Crystal & Symmetry & System & Theory & Remark & Result \\
\hline
In$_{2}$GaSbP$_{2}$ & C2/m & - & DFT-r2SCAN & - & P–neighbour distance averaged over the 6 closest atoms 2.726 Å \\
InSb5Te9 & P31m & - & mBEEF & doubtful: it includes the strain energy of another functional's geometry & enthalpy of mixing ΔH$_{mix}$ from the P$\bar{3}$m1 end members Sb$_{2}$Te$_{3}$ and In$_{2}$Te$_{3}$ -5.580 meV atom⁻¹ \\
RhPtNi2 & I-4m2 & (100) surface, 5.5 Å film & optB88-vdW & doubtful: it includes the strain energy of another functional's geometry & surface energy per unit area 2.42 J/m² \\
TiRhCuAl & F-43m & neutral Al-on-Ti antisite, 32-atom cell, from the pure elements & r²SCAN+D3(BJ) & - & energy of formation 0.15 eV \\
CdAlSbSe & R3m & - & DFT-PBEsol & without LO-TO splitting & ω$_{max}$(Γ) 336 cm^-1 \\
Ta3Nb5C4 & P3m1 & Hf substituting for Ta (site 1 of 3), 1 in 12 & DFT-HSE06 & doubtful: it includes the strain energy of another functional's geometry & ΔE$_{sub}$ 0.11 eV \\
Ni$_{2}$PdSn$_{4}$ & P1 & - & DFT-HSE06 & - & calculated band-gap energy 0.00 eV \\
ScCo$_{2}$ZnGe$_{2}$ & P$\bar{3}$m1 & Ni atom occupying a Co lattice site (Ni$_{Co}$), 1 out of 12 & r²SCAN-L & - & electronic DOS in a window of about ±0.4 eV centered on the Fermi energy 0.657 states/eV per atom \\
Zr$_{4}$PN$_{2}$ & Cmcm & neutral P vacancy defect (Vac$_{P}$), 28-atom host supercell & r²SCAN+rVV10 & - & electronic DOS in a window of about ±0.4 eV centered on the Fermi energy 0.451 states/eV per atom \\
In$_{3}$Ga$_{2}$AlAs$_{6}$ & Pm & Pb atom occupying an Al lattice site (Pb$_{Al}$), 1 out of 4 & DFT-PBEsol & - & cell parameter a 7.250 Å; lattice parameter b 4.189 Å; cell parameter along the c axis 10.23 Å; average distance from the dopant site to its 4 nearest neighbors 2.736 Å; relative variation of the volume per atom 1.831 % \\
PdCuIn$_{4}$ & I422 & - & PET-OMAD-S (machine-learned potential) & - & lowest q = 0 optical phonon frequency ν$_{opt}$ (minus sign if imaginary) 69.85 cm^-1 \\
NaBC & P$\bar{6}$m2 & - & DD-RSH-CAM & doubtful: the step to a band edge, which was taken from another method's bands, may not hold here & calculated max. energy gap near E$_{F}$ 1.053 eV; calculated gap between the highest occupied and lowest unoccupied levels 1.053 eV \\